{"formula": "gaseous Si(allyl)F3", "case": "name: (allyl)trifluorosilane", "xc": "G0W0@ωB97X-D3(BJ)//ωB97X-D3(BJ)", "remark": "not checked against measurements", "EB of occupied level 15 (numbered from the HOMO, degenerate levels grouped) [eV]": 23.0, "EB of occupied level 16 (numbered from the HOMO, degenerate levels grouped) [eV]": 25.7, "EB of occupied level 17 (numbered from the HOMO, degenerate levels grouped) [eV]": 37.7, "EB of occupied level 18 (numbered from the HOMO, degenerate levels grouped) [eV]": 38.5}